Computed values

We ran HISS on Ca3ZrTa3N8 (R-3m) and found that its density of states within about 0.4 eV of the Fermi level is 0.134 states/eV per atom.
When the (100) facet of monoclinic Ni3PtCr (C2/m, No. 12) (12.7 Å thick) is calculated with HSE06 (remark: doubtful: it includes the strain energy of another functional's geometry), the surface energy is 1.9 J/m2.